First-principles data

Within PW91, the (110) surface plane of cubic BN (6.4 Å film) is found to have a VBM depth below vacuum of 6.6 eV.